First-principles data

We ran RPBE//rev-vdW-DF2 on the reaction Ru(PhEt)(chd)* → Ru(chd)* + PhEt* on Ru(0001) precovered with 7.5 CO per nm² (1.59 nm² cell, PhEt: ethylbenzene, chd: 1,3-cyclohexadiene) (remark: any barrier to entering the layer is left out; DFT didn't follow the whole path; the saddle is mainly another motion than the bond's breaking) and found that its energy of the transition state relative to the gas-phase reactant is 3.38 eV. We ran optB88-vdW//rev-vdW-DF2 on CH3CH(CH3)OH(ads) → CH3CH(CH2)OH(ads) + H(ads) on Rh(111) with 1.3 nm⁻² of preadsorbed hexafluoroacetylacetonate (1.57 nm² cell, hfac: hexafluoroacetylacetonate) (remark: the same calculation in rev-vdW-DF2 missed its lab check on clean surfaces' barriers; any barrier to entering the layer is left out) and found that its energy of the transition state relative to the gas-phase reactant is -0.79 eV. When the reaction Ir(C2H4)2(acac)* → Ir(C2H4)2* + acac* on Ir(211) precovered with 6.6 CH3 per nm² (1.82 nm² cell, acac: acetylacetonate) is calculated with rev-vdW-DF2 (remark: this method missed its lab check on clean surfaces' barriers; the barrier may be far too high, as the path may not begin at the reactant's lowest pose; any barrier to entering the layer is left out; DFT didn't follow the whole path), the energy of the transition state relative to the gas-phase reactant is 0.07 eV. When the reaction Mo(CH2CHCH2)Cp(CO)2* → Mo(CH2CHCH2)(CO)2* + (Cp)* on Mo(321) precovered with 10.8 H per nm² (1.67 nm² cell) is calculated with r²SCAN+rVV10//rev-vdW-DF2 (remark: the same calculation in rev-vdW-DF2 missed its lab check on clean surfaces' barriers; the barrier may be too high, as the path starts above the reactants' lowest state), the energy of the transition state relative to the gas-phase reactant is -3.08 eV. When the reaction Ni(EtCp)2* → Ni(cyclo[C(CHCH3)CHCHCHCH])(EtCp)* + H* on Ni/Si-terminated NiSi(111) precovered with 2.6 H per nm² (1.54 nm² cell) is calculated with r²SCAN+rVV10//rev-vdW-DF2 (remark: the same calculation in rev-vdW-DF2 missed its lab check on clean surfaces' barriers; any barrier to entering the layer is left out), the energy of the transition state relative to the gas-phase reactant is -0.63 eV. We ran rev-vdW-DF2 on MoO2Cl2* → MoO2Cl* + Cl* on the Si-terminated tetragonal MoSi2(112) surface with 6.5 CH3/nm² preadsorbed (1.24 nm² cell) (remark: this method missed its lab check on clean surfaces' barriers; the layer has a lower arrangement that the search missed; the surface itself rearranges; the layer rearranges into a higher form than its reference, and a lower one may exist; may include a further rebuilding of the surface) and found that its energy of the transition state relative to the gas-phase reactant is -2.28 eV and its energy of the transition state less that on the clean surface, both relative to the gas is 0.49 eV.